First-principles data

According to RPBE-D3//r²SCAN+rVV10, SF6 adsorbate on a hydroxylated monoclinic HfO2(-111) surface with terminal and bridging OH coverages of 2.3 and 2.3 per nm², respectively (molecular adsorption, coverage 0.76 nm⁻²) (remark: not checked against measurements) has a ΔE_ads (negative means binding) of -0.23 eV.
According to RPBE-D3//r²SCAN+rVV10, SiH2(NHtBu)2 adsorbed on hydroxylated α-Al2O3(0001), with 15.3 bridging OH per nm² (molecular adsorption, coverage 0.73 nm⁻²) (remark: not checked against measurements) has a ΔE_ads (negative means binding) of -1.07 eV.